Computed values

With PET-OMAD-S (machine-learned potential), we obtain for orthorhombic GaPt5 (space group Cmmm) a polycrystalline shear modulus in the Voigt-Reuss-Hill approximation of 56.90 GPa, an aggregate Young's modulus Y (VRH) of 158.2 GPa, a ν (Hill average) of 0.391, a polycrystalline longitudinal elastic wave velocity v_l of 4.027 km/s, a polycrystalline shear wave velocity of 1.706 km/s and a Θ_D (elastic) of 233.9 K.
Calculations on tetragonal AuCoPSr2 (space group P4/mmm) with PET-OMat-S (machine-learned potential) yield a polycrystalline shear modulus in the Voigt-Reuss-Hill approximation of 14.17 GPa, an aggregate Young's modulus Y (VRH) of 38.33 GPa, an elastic constant C11 of 95.38 GPa, an elastic constant C12 of 12.65 GPa, an elastic constant C13 of 5.32 GPa and an elastic constant C33 of 161.0 GPa.